Simulation summary

formula, space group, system, theory, remark, result
reaction chd* → cyclo[CH2CHCHCHCHCH]* + H* on Ru(0001) precovered with 1.3 dmpd per nm², -, "1.59 nm² cell, chd: 1,3-cyclohexadiene, dmpd: 2,4-dimethylpentadienyl", RPBE//rev-vdW-DF2, any barrier to entering the layer is left out, ETS relative to the gas-phase reactant 0.00 eV
"bare TiN(111), ending in Ti", -, "etch step CF4(g) → CF3 (on 3 Ti) + F (on 3 Ti) (CF4 breaking its C-F bond), 0.93 nm² cell", RPBE//r²SCAN+rVV10, not checked against measurements; r2SCAN+rVV10's magnetism here may be an artefact, transition-state energy vs. reactants at infinite separation 1.00 eV
interstitial C at the Σ5 (310)[001] symmetric tilt grain boundary in bcc Mo, -, "52-site bicrystal (narrowest width 5.2 Å, GBs 13 Å apart) with one C per 0.31 nm² of GB, stretched normal to the GB plane at 0 K with the lateral cell vectors frozen", PBEsol, not checked against measurements; too small to tell from the scatter between runs, change in ideal tensile strength relative to the clean grain boundary 8.7 %
amorphous In-Ga-Zn-O (In:Ga:Zn = 10:1:1), -, metal with a share of the trapped electrons at an O vacancy (charge 0), LAK on r²SCAN geometries, "such values missed their lab check, which had only other elements; a learned potential made the glass; some sites may ionize in a larger cell; some sites include a lasting rearrangement of the glass", "¹¹⁵In NMR quadrupolar coupling magnitude abs(C_Q), averaged over the 11 sites with 5 In–O bonds each 172 MHz"
zinc-blende GaAs, F-43m, "Li–Ga complex (Li_i–Ga_As), charge -1, C3v symmetry, local vibrational mode: the 3rd highest of 3, mostly of atoms other than the defect's Li", PBEsol at r²SCAN's lattice, may lie within the host's longitudinal optical band, harmonic frequency calculated in the 64-atom host supercell with one k-point 293 1/cm
amorphous In-Ga-O with In:Ga = 2:1, -, "O atom (neighbours Ga at 1.87 Å (which has 4 O), Ga at 1.91 Å (4 O), In at 2.33 Å (6 O), In at 2.37 Å (7 O); 3.96 Å from the defect) at an O vacancy (charge 0; the missing O was bonded to 3 In and 1 Ga; nearest metals In at 2.0 Å, In at 2.1 Å, In at 2.1 Å, Ga at 2.3 Å and Ga at 4.0 Å), convolved with a 1 eV broadening function, energies calibrated on the observed peak of ZnO", r²SCAN with half a core hole, such values missed their lab check; a learned potential made the glass; it may ionize in a larger cell, photon energy at which the O K-edge absorption cross section first reaches 0.25 Mb 532.26 eV; center of mass of the O K-edge XAS spectrum between 528 and 548 eV 539.05 eV; energy position of peak 1 of 4 in the O K-edge X-ray absorption near-edge structure 534.0 eV; hν at the 2nd of 4 O K-edge absorption maxima 536.8 eV; photon energy at the 3rd of 4 O K-edge absorption maxima 541.3 eV; energy of the 4th of 4 peaks in the oxygen K-edge X-ray absorption spectrum 546.0 eV
"Zn2SnO4 (P4122):Sb_Zn 6.25%, 1.5×10²¹ cm⁻³", -, "neutral dopant in a periodic supercell, site coordinated by 4 O, undoped r2SCAN lattice parameters, site symmetry 2, without SOC", r2SCAN, not checked against measurements, calculated average position of the impurity-derived gap band with respect to the valence band top 1.01 eV; calculated lower edge of the in-gap impurity band relative to the VBM 0.62 eV; calculated energy above the VBM of the top of the impurity band in the bandgap 1.10 eV; fractional occupation of the impurity band in the band gap 100 %; Sb character of the in-gap impurity band 27 %; projection of the in-gap impurity band onto the atoms adjacent to Sb 47 %
amorphous In-Zn-O with In:Zn = 1:3, -, "O atom (bonded to 1 In and 3 Zn; 3.38 Å from the defect) at an O vacancy holding one H (charge -1; as H on metal; the missing O was bonded to 1 In and 3 Zn; nearest metals In at 1.5 Å, Zn at 1.8 Å, Zn at 1.9 Å, Zn at 2.2 Å and In at 3.3 Å)", r2SCAN, "such values missed their lab check; a learned potential made the glass; it may ionize in a larger cell; metals trap two of the electrons, and in HSE06 such forms are almost never as stable as charge +1; the sign means little, as η is near 1", electric quadrupole coupling constant C_Q of the O-17 nucleus 2.72 MHz; η (EFG) 0.93
gaseous TiCpF2, -, name: (cyclopentadienyl)difluorotitanium, binary-encounter-Bethe (BEB) theory on G0W0 levels//ωB97X-D3(BJ), not checked against measurements, σ_max (total electron-impact ionization) 16.9 Å²; electron ionization (EI) cross-section peak energy 86 eV
wurtzite GaN, P6_3mc, "vacancy–S complex (VGa–SN), charge 0, spin 1, about C1 symmetry, nucleus: Ga with 4 N at 1.93 to 1.96 Å, 1.93 Å from the atom with the most spin, the lower in isotropic coupling's size of 2 such", DD-PBE0 on HSE06 geometries, -, nuclear quadrupole coupling constant (NQCC) of gallium-69 11.4 MHz; site spin magnetisation (Voronoi-cell integration) -0.003 electrons
the aqueous cleavage of the Si-N bond of Si(NH2)3-NH2 (a cluster model of silicon nitride) by acid hydrolysis with H3O⁺, -, "6 further explicit waters, etchant at 1 mol/L, associative path", ωB97M-V/SMD//B3LYP-D4, this method missed its lab check; the change with temperature is unreliable; ωB97M-V's Si-N barriers are far below those from measured etch rates, Gibbs energy of activation at 80 °C taken as the largest increase from the reactants or any preceding minimum on or off the reaction path 36.8 kJ/mol; per-bond log10 TST rate (rate in s⁻¹) for 1 M etchant at T = 80 °C 7.4; Gibbs energy of activation at 160 °C taken as the largest increase from the reactants or any preceding minimum on or off the reaction path 34.0 kJ/mol; per-bond log10 TST rate (rate in s⁻¹) for 1 M etchant at T = 160 °C 8.9
ReAl6, Cmcm, 0.2 at.% Re-rich, PBEsol + transition-state theory with r²SCAN vibrations, the same calculation in r2SCAN missed its lab check on diffusion in compounds; a lower path may exist, Arrhenius activation energy of the c-axis mass-transport diffusion coefficient of Re (not the tracer coefficient) at 300 °C 2.80 eV; log10 of the mass-transport (non-tracer) diffusion coefficient of Re along the c axis in cm²/s at 100 °C -39.5; log10 of the mass-transport (non-tracer) diffusion coefficient of Re along the c axis in cm²/s at 300 °C -26.3; log10 of the mass-transport (non-tracer) diffusion coefficient of Re along the c axis in cm²/s at 400 °C -22.6
alpha-Al2O3, -, "H–Ga complex (H_i–Ga_Al), spin-polarized, total moment 0 μB at charge state -1 and 1 μB at charge state -2", DD-r²SCAN, "from an extrapolated curve; such barriers missed their lab check, and real ones can be far lower", "classical thermal barrier for electron capture from the 1D configuration-coordinate model, starting charge state -1 0.08 eV; Marcus barrier height for electron trapping at the defect with charge -1 0.07 eV"
"monolayer of NbOI2-type NbOClI (Cl and I on alternate bridges, with the metals paired across Cl)", -, "undisplaced configuration, lattice relaxed independently", r2SCAN, not checked against measurements, energy relative to the polar phase 17.89 meV per 8-atom cell
Mo_int inside the layer in free-standing MoSi2N4 monolayer, -, -, r²SCAN+rVV10 + spin-orbit coupling, such values missed their lab check, trap level Et − Ev (2+/+) -0.40 eV; trap depth Ec − Et (2+/+) 2.30 eV; ε(+2/+1) − E_vac -5.88 eV
NH2 on the Al/Ru-terminated (110) surface of RuAl, -, -, rev-vdW-DF2, this method missed its lab check, "E_f (vs. NH3(g), H2(g)) -0.64 eV"
AlCo, Pm-3m, "under uniaxial strain perpendicular to (111), in-plane lattice parameters fixed", PBEsol, -, true tensile stress at 18% strain 32.1 GPa; true tensile stress at 21% strain 33.1 GPa; true tensile stress at 24% strain 33.6 GPa; true tensile stress at 27% strain 33.7 GPa; true tensile stress at 30% strain 33.7 GPa; true tensile stress at 33% strain 33.4 GPa
amorphous SiO2 with 4.1 OH/nm², -, "band of the antisymmetric C-H stretch of CH3 bonded to C (2 modes per cell) at the reacting site after the step O-H* + (O)2Hf(NEtMe)2* → (O)3Hf(NEtMe)* + HNEtMe (earlier: Hf(NEtMe)4 binds at O-H and loses NEtMe as HNEtMe, then the grafted group loses NEtMe as HNEtMe to another O-H), A_cell = 1.5 nm²", r²SCAN+rVV10, "such values missed their lab check in r2SCAN+rVV10; one small patch, and a learned potential made the glass; the product may have lower forms", ω_harm (lowest mode of the band) 3102 1/cm; harmonic vibrational frequency of the band's highest mode 3107 1/cm
amorphous In-Zn-O with In:Zn = 1:1, -, "O atom (bonded to 3 In; to 4 In without the defect; 3.28 Å from the defect) at an O vacancy (charge +2; the missing O was bonded to 4 In; nearest metals In at 2.3 Å, In at 2.5 Å, In at 2.7 Å, In at 2.8 Å and Zn at 3.1 Å)", r2SCAN, such values missed their lab check; a learned potential made the glass; includes a lasting rearrangement of the glass, electric quadrupole coupling constant C_Q of the O-17 nucleus 5.47 MHz; η (EFG) 0.53
monoclinic HfO2, -, "La–C complex (LaHf–CO), on O bonded to 3 Hf at 2.08 Å on average, magnetization 1 μB per cell at charge +2 and 2 μB per cell at charge +1, not the lowest-energy form at charge +1", HSE06, it has rearranged away from the named sites; one charge is never the lowest (negative U); the host also self-traps holes; such values missed their lab check, emission linewidth at 0 K for hole capture by the +1 charge state 0.50 eV
TaTiN2, I4_1/amd, F_i diffusion, PBEsol on rescaled r²SCAN geometries, "not checked against measurements; the real crystal is probably full of vacancies, unlike this ideal one", migration energy Em within the (001) plane excluding ZPE 0.87 eV; migration energy Em within the (001) plane including r2SCAN ZPE 0.86 eV
bare hexagonal La2O3(0001), -, "O atom (bonded to C, and to La of the surface; one of 3 alike) of intact adsorbed Mo(CO)6, coverage 0.83 per nm²", PBEsol ΔSCF on r²SCAN+rVV10 geometries, "its lab check passed, but had no case like this; the substrate's O line converged slowly; a bond of the surface opens; a little less sure, as it converged slowly", ΔEB(O 1s) relative to the substrate line 4.13 eV
amorphous GeSe, -, "reaction Ge-Ge + HF → Ge-F + H-Ge of one molecule with one Ge-Ge bond, at one 2.53 Å bond picked as typical, with the attacked Ge bonded to 2 Se and 2 Ge, and the leaving Ge to 2 Se and 2 Ge at angles of 95°, 108° and 139° to the bond", rev-vdW-DF2 on r²SCAN+rVV10 geometries, the same calculation in r2SCAN+rVV10 missed its lab check on reaction energies; a learned potential made the glass; other bonds change too, "energy change on reaction, starting from the free gas and the gas-free glass (negative when favoured) 0.25 eV"
Hf-O bond breaking by H2O in the water-solvated Hf(OH)3-OHf(OH)3 cluster model of HfO2, -, "hydrolysis pathway, in pure water, 6 extra water molecules treated explicitly", r²SCAN-D4/SMD//B3LYP-D4, "this method missed its lab check; includes the metal's uptake of water; the metal may hold too few waters; forms with a further bridge, which can be much lower, were left out", "Gibbs free energy of the reactant complex relative to the separated reactants at 25 °C -121.1 kJ/mol; ΔG(separated reactants → TS) at 25 °C for Hf–O rupture -75.3 kJ/mol; relative free energy of the product complex (PC) at 25 °C, with the sum of the isolated reactants set to zero -100.4 kJ/mol"
clean Ge(111)-(2×2) with adatoms, -, "reaction SiH2Br2(g) → SiH2Br* + Br* (dissociative adsorption; SiH2Br goes to the Ge rest atom and Br to the Ge adatom) at an adatom and the nearest rest atom (bare Ge and bare Ge), lateral cell area of 1.66 nm²", r²SCAN+rVV10, -, d(Si–Ge) at the TS (bond formed) 2.76 Å; d(Br–Ge) at the TS (bond formed) 2.95 Å; TS bond length of the Si–Br bond that is cleaved 2.41 Å; lower bound on the imaginary vibrational wavenumber of the transition state 84 1/cm
H3PO4-promoted hydrolytic cleavage of the Si–O bond of Si(NH2)(OH)2-OSiH3 (a cluster representing silicon oxynitride) in water, -, "3 additional explicit water molecules, 1 M etchant, associative pathway, not the lowest path found", PBE0-D3(BJ)/SMD//B3LYP-D4, this method missed its lab check, activation free energy at 25 °C (largest rise from the reactants or any earlier minimum) 59.6 kJ/mol
anatase (TiO2), -, "Ni replacing Ti (NiTi), charge +2, spin 1, about C2 symmetry, nucleus: Ti with 6 O at 1.81 to 2.16 Å, 2.16 Å from the atom with the most spin, mean of 2 alike", HSE06, "hardly checked against measurements for such a metal; a lower, rearranged state exists", ⁴⁷Ti principal hyperfine coupling constant (smallest in magnitude) 0.96 MHz; principal titanium-47 hyperfine parameter of intermediate magnitude 1.12 MHz; ⁴⁷Ti principal hyperfine coupling constant (largest in magnitude) 1.31 MHz; core-polarization contribution to the ⁴⁷Ti isotropic hyperfine coupling -0.38 MHz
NiSi, Pnma, "randomly distributed Sb_Si substitutional defects, defect-to-lattice-site ratio 3.1:100, corresponding to 6% of the silicon positions", LDA on PBEsol geometries, -, N(EF) 0.29 states/(eV atom)
"Si-N bond breaking by H2O (HF-assisted, aqueous, Si3N4 cluster model Si(NHSiH3)3-NH2)", -, "extra explicit waters: 3, etchant: 1 M, mechanism: associative", r²SCAN-D4/SMD//B3LYP-D4, this method missed its lab check; the change with temperature is unreliable; another of the molecules may react from a side branch more easily; ωB97M-V's Si-N barriers are far below those from measured etch rates, per-bond log10 TST rate (rate in s⁻¹) for 1 M etchant at T = 80 °C 5.6
the aqueous oxidation of the Si-H bond of SiH(SiH3)(OH)-H (a cluster model of silicon) by peracetic acid, -, "3 further explicit waters, etchant at 1 mol/L, an alternative to the lowest path found, one-step oxidation", LC-ωPBE-D3(BJ)/SMD//B3LYP-D4, this method missed its lab check, activation free energy at 25 °C (largest rise from the reactants or any earlier minimum) 155.4 kJ/mol
TiC, Fm-3m, "vacancy-mediated migration of La, substituting for Ti, as a complex with a vacant Ti site", optB86b-vdW on r²SCAN geometries, the same calculation in r2SCAN missed its lab check; a lower path may be missing, Q at fixed vacancy concentration 1.70 eV
grain boundary diffusion of Ta along the Σ5 (310)[001] symmetric tilt grain boundary in fcc Rh, -, -, RPBE, the same calculation in r2SCAN missed its lab check, "Ea along [001], with any defect formation energy included 1.55 eV; Ea along [1-30], with any defect formation energy included 1.68 eV; activation energy in the easiest direction minus the bulk value -1.90 eV; activation energy in the easiest direction minus the bulk value, plus the segregation energy -2.10 eV"